DFT results

Task: estimate the r2SCAN + T-matrix and Boltzmann transport result for interstitial Fe in 4H-SiC (P63mc) (4H polytype, charge -2, no free-carrier scattering, 1e20 defects/cm³) (remark: this method missed its lab check on dopants that give free carriers; the defect's scattering is probably a little low).
Answer: average rate of phonon scattering by defects at 2 THz 0.44 ns⁻¹, average rate of phonon scattering by defects at 3 THz 2.7 ns⁻¹, average rate of phonon scattering by defects at 4 THz 11 ns⁻¹, average rate of phonon scattering by defects at 6 THz 140 ns⁻¹, average rate of phonon scattering by defects at 8 THz 160 ns⁻¹ and average rate of phonon scattering by defects at 12 THz 87 ns⁻¹

Task: estimate the r2SCAN + T-matrix and Boltzmann transport result for Pt on Ga's site in β-Ga2O3 (C2/m) (octahedral Ga site, charge +1, no free-carrier scattering, 1e20 defects/cm³) (remark: this method missed its lab check on dopants that give free carriers; the defect's scattering is probably a little low; the longest shear waves are probably too slow).
Answer: average rate of phonon scattering by defects at 1 THz 0.38 ns⁻¹

Q: What does HSE06 (partly with r2SCAN force constants) + T-matrix and Boltzmann transport give for Si_C in diamond (C) (charge q = 0, n_def = 1×10²⁰ cm⁻³) (remark: the same calculation in r2SCAN missed its lab check)?
A: The average rate of phonon scattering by defects at 4 THz is 0.15 ns⁻¹, the average rate of phonon scattering by defects at 6 THz is 0.85 ns⁻¹, the average rate of phonon scattering by defects at 8 THz is 3.4 ns⁻¹, the average rate of phonon scattering by defects at 12 THz is 77 ns⁻¹, the average rate of phonon scattering by defects at 16 THz is 160 ns⁻¹ and the average rate of phonon scattering by defects at 24 THz is 91 ns⁻¹.

Task: estimate the r2SCAN + T-matrix and Boltzmann transport result for Se on Si's site in diamond cubic Si (Fd-3m) (charge +2, no free-carrier scattering, 1e20 defects/cm³) (remark: this method missed its lab check on dopants that give free carriers).
Answer: average rate of phonon scattering by defects at 1 THz 0.12 ns⁻¹, average rate of phonon scattering by defects at 1.5 THz 0.75 ns⁻¹, average rate of phonon scattering by defects at 2 THz 3.3 ns⁻¹, average rate of phonon scattering by defects at 3 THz 77 ns⁻¹, average rate of phonon scattering by defects at 4 THz 110 ns⁻¹ and average rate of phonon scattering by defects at 6 THz 77 ns⁻¹

Q: What does r2SCAN + T-matrix and Boltzmann transport give for B on Ga's site in zinc-blende GaAs (F-43m) (neutral, 1e20 defects/cm³) (remark: this method missed its lab check)?
A: The average rate of phonon scattering by defects at 0.5 THz is 0.016 ns⁻¹, the average rate of phonon scattering by defects at 1 THz is 0.30 ns⁻¹, the average rate of phonon scattering by defects at 1.5 THz is 2.3 ns⁻¹, the average rate of phonon scattering by defects at 2 THz is 16 ns⁻¹, the average rate of phonon scattering by defects at 3 THz is 71 ns⁻¹ and the average rate of phonon scattering by defects at 4 THz is 76 ns⁻¹.

Task: estimate the HSE06 (partly with r2SCAN force constants) + T-matrix and Boltzmann transport result for C_i in α-Al2O3 (R-3c) (N_defect = 1e20 cm^-3, charge state +4, free-carrier scattering omitted) (remark: the same calculation in r2SCAN missed its lab check on dopants that give free carriers; the defect's scattering is probably a little low).
Answer: average rate of phonon scattering by defects at 2 THz 1.5 ns⁻¹, average rate of phonon scattering by defects at 3 THz 7.4 ns⁻¹, average rate of phonon scattering by defects at 4 THz 28 ns⁻¹, average rate of phonon scattering by defects at 6 THz 280 ns⁻¹, average rate of phonon scattering by defects at 8 THz 290 ns⁻¹ and average rate of phonon scattering by defects at 12 THz 310 ns⁻¹

Task: estimate the HSE06 (partly with r2SCAN force constants) + T-matrix and Boltzmann transport result for a vacancy on the Zn sublattice of rhombohedral Ga1 In1 O4 Zn1 (R3m) (modeled as ordered, q = -2 defects at 1E20/cm³, no phonon scattering by electrons or holes) (remark: the same calculation in r2SCAN missed its lab check on dopants that give free carriers; the defect's scattering is probably a little low; the real, disordered material conducts heat much less well; a lower structure may have been missed; this charge state may not be the stable one).
Answer: average rate of phonon scattering by defects at 0.5 THz 0.052 ns⁻¹, average rate of phonon scattering by defects at 1 THz 0.81 ns⁻¹, average rate of phonon scattering by defects at 1.5 THz 4.8 ns⁻¹, average rate of phonon scattering by defects at 2 THz 17 ns⁻¹, average rate of phonon scattering by defects at 3 THz 62 ns⁻¹ and average rate of phonon scattering by defects at 4 THz 90 ns⁻¹

Q: What does PBEsol (partly with r2SCAN force constants) + T-matrix and Boltzmann transport give for Sb_Al in wurtzite AlN (N_defect = 1e20 cm^-3, charge state +2, free-carrier scattering omitted) (remark: the same calculation in r2SCAN missed its lab check on dopants that give free carriers; the defect's scattering is probably a little low)?
A: The average rate of phonon scattering by defects at 2 THz is 3.0 ns⁻¹, the average rate of phonon scattering by defects at 3 THz is 35 ns⁻¹, the average rate of phonon scattering by defects at 4 THz is 320 ns⁻¹, the average rate of phonon scattering by defects at 6 THz is 100 ns⁻¹, the average rate of phonon scattering by defects at 8 THz is 99 ns⁻¹ and the average rate of phonon scattering by defects at 12 THz is 87 ns⁻¹.